Calculated properties

compound	symmetry	method	average distance from the Ga site to its 12 nearest neighbors [Å]
AuAg7InGa	Pm	GGA-PBEsol	2.903
In3Ga2	C2/m	GGA-PBE	3.228